Simulation summary

compound & system & theory & remark & result \\
\hline
unsupported 8-cation-layer (001) slab cleaved from ferroelectric o-ZrO₂ (Pca21) & spontaneous polarization along c, positive termination takes up 1 OH⁻ and negative termination 1 H⁺, both per 27 Å² & one-shot HSE06 on r²SCAN+rVV10 orbitals and geometries & not checked against measurements; sensitive to the arrangement of H; the k-mesh can miss a band edge & surface ionization energy at the positive end of the polarization 7.35 eV; ionisation energy I of the surface with negative bound charge 7.22 eV; EA (positive polar face) 2.32 eV; electron affinity of the negative polar surface 2.19 eV; computed band-gap energy (counting any surface states) 5.03 eV \\
unsupported 8-cation-layer (110) slab cleaved from ferroelectric o-HfO₂ (Pca21) & bulk P along [001], NH₃ surface density of 1 per 36 Å² on each of the two faces & one-shot HSE06 on r²SCAN+rVV10 orbitals and geometries & not checked against measurements; sensitive to the arrangement of H; the k-mesh can miss a band edge & mean IE of the two faces 6.43 eV; electron affinity averaged over both surfaces 1.10 eV; computed band-gap energy (counting any surface states) 5.33 eV \\
freestanding Hf₀.₅Zr₀.₅O₂ membrane with (001) faces and 6 cation layers, derived from the centrosymmetric Pbcn polymorph & indices based on a 5.0 × 5.7 × 5.2 Å unit cell, layered Hf/Zr ordering, 2 adsorbed H₂O per face, 28 Å² surface cell & one-shot HSE06 on r²SCAN+rVV10 orbitals and geometries & this method missed its lab check; sensitive to the arrangement of H; the k-mesh can miss a band edge & ionisation energy I from bulk Ev (mean of top and bottom faces) 7.78 eV \\
free-standing brookite TiO₂ nanosheet with (001) faces and 5 cation layers & indices defined for lattice constants 9.2, 5.4, 5.1 Å, nothing adsorbed & one-shot HSE06 on r²SCAN+rVV10 orbitals and geometries & not checked against measurements; the k-mesh can miss a band edge & mean IE of the two faces 8.25 eV \\
free-standing (100)-cut membrane of rutile-structured SnO₂ (P42/mnm) comprising 6 cationic layers & lateral cell dimensions optimized, as-cut areas used, no adsorbates & one-shot HSE06 on r²SCAN+rVV10 orbitals and geometries & not checked against measurements; the k-mesh can miss a band edge & mean IE of the two faces 9.35 eV \\
unsupported 6-cation-layer (001) slab cleaved from ferroelectric o-HfO₂ (Pca21) & polar c axis, 1×2 cell, 2 OH⁻ on the P+ face, 2 H⁺ on the P− face and 1 Ti_Hf per 52 Å², Ti in the P− surface cation layer & r²SCAN+rVV10 & not checked against measurements; sensitive to the arrangement of H; the k-mesh can miss a band edge & surface ionization energy at the positive end of the polarization 6.89 eV; ionisation energy I of the surface with negative bound charge 5.83 eV; EA (positive polar face) 3.29 eV; electron affinity of the negative polar surface 2.23 eV; computed band-gap energy (counting any surface states) 3.60 eV \\